Computed values

AuCuPd2Ba4P4 (Imm2, no. 44); LDA (remark: doubtful: it includes the strain energy of another functional's geometry); formation energy -0.9 eV/atom
RuNaF6 (R-3, no. 148), (0001) in-plane biaxial strain of +1%; r²SCANh; max. atomic spin moment ms 2.250 μ_B
IrNaSe2 (R-3m, no. 166); WC (remark: doubtful: it includes the strain energy of another functional's geometry); formation energy -0.6 eV/atom
PbCs2I2At2 (I4/mmm, no. 139), under 1.5 GPa pressure; GGA-PBEsol (remark: without LO-TO splitting); highest phonon wavenumber at q = 0 (without LO–TO splitting) 122 1/cm